Calculated properties

Crystal & Symmetry & Method & Result \\
\hline
C11H12N4O3S & P-1 & r2SCAN+rVV10 & S-site V$_{zz}$ -25.6 ×10²¹ V/m²; asymmetry parameter η of the S EFG tensor 0.58; unsigned quadrupole coupling constant (QCC) of S 42.9 MHz; highest-frequency S NQR line 22.6 MHz \\
monoclinic Y$_{6}$Au$_{2}$TeSe$_{3}$ & C2/m & r2SCAN+rVV10 & Te-site V$_{zz}$ -4.01 ×10²¹ V/m²; asymmetry parameter η of the Te EFG tensor 0.26 \\
Zn(H2PO2)2·H2O & P21/c & r2SCAN & Zn-site V$_{zz}$ -1.00 ×10²¹ V/m²; asymmetry parameter η of the Zn EFG tensor 0.84; unsigned quadrupole coupling constant (QCC) of Zn 2.96 MHz; highest-frequency Zn NQR line 0.803 MHz \\
Y2ZnSe & R-3m & r2SCAN & Se-site V$_{zz}$ 0.41 ×10²¹ V/m²; asymmetry parameter η of the Se EFG tensor 0.00 \\
BaMg6Sn6 & Immm & r2SCAN & Ba-site V$_{zz}$ -1.97 ×10²¹ V/m²; asymmetry parameter η of the Ba EFG tensor 0.41; unsigned quadrupole coupling constant (QCC) of Ba 11.3 MHz; highest-frequency Ba NQR line 5.79 MHz \\
tetragonal Cs$_{2}$MnNpO$_{6}$ & I4/mmm & r2SCAN+U & Cs-site V$_{zz}$ -3.99 ×10²¹ V/m²; asymmetry parameter η of the Cs EFG tensor 0.00; unsigned quadrupole coupling constant (QCC) of Cs 0.331 MHz; highest-frequency Cs NQR line 0.071 MHz; Mn-site V$_{zz}$ 10.8 ×10²¹ V/m²; asymmetry parameter η of the Mn EFG tensor 0.00 \\
Ag2Mn2TaS6 & C2/m & r2SCAN & Ag-site V$_{zz}$ -2.34 ×10²¹ V/m²; asymmetry parameter η of the Ag EFG tensor 0.24; Mn-site V$_{zz}$ 0.34 ×10²¹ V/m²; asymmetry parameter η of the Mn EFG tensor 0.79; unsigned quadrupole coupling constant (QCC) of Mn 2.68 MHz; highest-frequency Mn NQR line 0.734 MHz \\
orthorhombic YZrRu$_{6}$B$_{4}$ & Pmmm & r2SCAN & Y-site V$_{zz}$ 11.0 ×10²¹ V/m²; asymmetry parameter η of the Y EFG tensor 0.15; Zr-site V$_{zz}$ 4.40 ×10²¹ V/m²; asymmetry parameter η of the Zr EFG tensor 0.72; unsigned quadrupole coupling constant (QCC) of Zr 18.7 MHz; highest-frequency Zr NQR line 5.19 MHz \\
orthorhombic LaCo$_{2}$GaC & Cmcm & r2SCAN & La-site V$_{zz}$ -10.4 ×10²¹ V/m²; asymmetry parameter η of the La EFG tensor 0.28; unsigned quadrupole coupling constant (QCC) of La 51.6 MHz; highest-frequency La NQR line 11.0 MHz; Co-site V$_{zz}$ -2.36 ×10²¹ V/m²; asymmetry parameter η of the Co EFG tensor 0.49 \\
Bi2MgRhO6 & P21/c & r2SCAN & Bi-site V$_{zz}$ 8.44 ×10²¹ V/m²; asymmetry parameter η of the Bi EFG tensor 0.92; unsigned quadrupole coupling constant (QCC) of Bi 86.2 MHz; highest-frequency Bi NQR line 13.3 MHz; Mg-site V$_{zz}$ 0.66 ×10²¹ V/m²; asymmetry parameter η of the Mg EFG tensor 0.90 \\
monoclinic NaInSnCl$_{4}$ & P2$_{1}$/m & r2SCAN+rVV10 & Na-site V$_{zz}$ -0.88 ×10²¹ V/m²; asymmetry parameter η of the Na EFG tensor 0.73; unsigned quadrupole coupling constant (QCC) of Na 2.22 MHz; highest-frequency Na NQR line 1.21 MHz; In-site V$_{zz}$ -11.6 ×10²¹ V/m²; asymmetry parameter η of the In EFG tensor 0.23 \\
monoclinic Tl$_{3}$Y$_{2}$ScTe$_{6}$ & C2/m & r2SCAN+rVV10 & Y-site V$_{zz}$ -0.23 ×10²¹ V/m²; asymmetry parameter η of the Y EFG tensor 0.80; Sc-site V$_{zz}$ -0.56 ×10²¹ V/m²; asymmetry parameter η of the Sc EFG tensor 0.66; unsigned quadrupole coupling constant (QCC) of Sc 3.00 MHz; highest-frequency Sc NQR line 0.613 MHz \\
monoclinic Mg$_{2}$Sb & C2/m & r2SCAN & Sb-site V$_{zz}$ -4.17 ×10²¹ V/m²; asymmetry parameter η of the Sb EFG tensor 0.79; unsigned quadrupole coupling constant (QCC) of Sb 54.7 MHz; highest-frequency Sb NQR line 15.0 MHz \\
Ba2Pd6SbP & R-3m & r2SCAN & Ba-site V$_{zz}$ -1.13 ×10²¹ V/m²; asymmetry parameter η of the Ba EFG tensor 0.00; unsigned quadrupole coupling constant (QCC) of Ba 6.46 MHz; highest-frequency Ba NQR line 3.23 MHz; Sb-site V$_{zz}$ -6.78 ×10²¹ V/m²; asymmetry parameter η of the Sb EFG tensor 0.00 \\
CaRhPd2B & P4/mmm & r2SCAN & Ca-site V$_{zz}$ 0.92 ×10²¹ V/m²; asymmetry parameter η of the Ca EFG tensor 0.00; unsigned quadrupole coupling constant (QCC) of Ca 0.904 MHz; highest-frequency Ca NQR line 0.194 MHz; Rh-site V$_{zz}$ -1.10 ×10²¹ V/m²; asymmetry parameter η of the Rh EFG tensor 0.00 \\
cubic BaPtGe & P2$_{1}$3 & r2SCAN & Ba-site V$_{zz}$ -4.32 ×10²¹ V/m²; asymmetry parameter η of the Ba EFG tensor 0.00; unsigned quadrupole coupling constant (QCC) of Ba 24.7 MHz; highest-frequency Ba NQR line 12.3 MHz; Ge-site V$_{zz}$ 9.82 ×10²¹ V/m²; asymmetry parameter η of the Ge EFG tensor 0.00 \\
CsYVCl6 & P312 & r2SCAN+U+rVV10 & Cs-site V$_{zz}$ -7.12 ×10²¹ V/m²; asymmetry parameter η of the Cs EFG tensor 0.00; unsigned quadrupole coupling constant (QCC) of Cs 0.590 MHz; highest-frequency Cs NQR line 0.126 MHz; Y-site V$_{zz}$ 1.16 ×10²¹ V/m²; asymmetry parameter η of the Y EFG tensor 0.00 \\
tetragonal Y$_{5}$RhZn$_{4}$ & P4/mmm & r2SCAN & Rh-site V$_{zz}$ -0.48 ×10²¹ V/m²; asymmetry parameter η of the Rh EFG tensor 0.00 \\
triclinic AuSe$_{6}$Cl$_{2}$ & P$\bar{1}$ & r2SCAN+rVV10 & Cl-site V$_{zz}$ 17.4 ×10²¹ V/m²; asymmetry parameter η of the Cl EFG tensor 0.09; unsigned quadrupole coupling constant (QCC) of Cl 34.5 MHz; highest-frequency Cl NQR line 17.3 MHz \\
LiTl2GaI4 & P2/m & r2SCAN+rVV10 & Li-site V$_{zz}$ 0.01 ×10²¹ V/m²; asymmetry parameter η of the Li EFG tensor 0.04; unsigned quadrupole coupling constant (QCC) of Li 0.0098 MHz; highest-frequency Li NQR line 0.0049 MHz; Ga-site V$_{zz}$ 0.45 ×10²¹ V/m²; asymmetry parameter η of the Ga EFG tensor 0.74 \\
tetragonal TiPt$_{12}$Ga$_{3}$ & P4/mmm & r2SCAN & Ti-site V$_{zz}$ 0.23 ×10²¹ V/m²; asymmetry parameter η of the Ti EFG tensor 0.00; unsigned quadrupole coupling constant (QCC) of Ti 1.39 MHz; highest-frequency Ti NQR line 0.297 MHz \\
Sc3RhIn2Al3 & P-62m & r2SCAN & Sc-site V$_{zz}$ 1.23 ×10²¹ V/m²; asymmetry parameter η of the Sc EFG tensor 0.33; unsigned quadrupole coupling constant (QCC) of Sc 6.52 MHz; highest-frequency Sc NQR line 1.38 MHz; Rh-site V$_{zz}$ -3.28 ×10²¹ V/m²; asymmetry parameter η of the Rh EFG tensor 0.00 \\
monoclinic K$_{2}$LaInBr$_{6}$ & P2$_{1}$/c & r2SCAN+rVV10 & K-site V$_{zz}$ 0.93 ×10²¹ V/m²; asymmetry parameter η of the K EFG tensor 0.91; unsigned quadrupole coupling constant (QCC) of K 1.36 MHz; highest-frequency K NQR line 0.766 MHz; La-site V$_{zz}$ -1.48 ×10²¹ V/m²; asymmetry parameter η of the La EFG tensor 0.70 \\
orthorhombic CdNp$_{2}$F$_{11}$ & Ibam & r2SCAN+U & Cd-site V$_{zz}$ 4.20 ×10²¹ V/m²; asymmetry parameter η of the Cd EFG tensor 0.44 \\